Compound & Symmetry & Method & Calculated E_gap [eV] \\
\hline
RbCuO₂ & Cmcm, no. 63 & evGW0 & 3.91 \\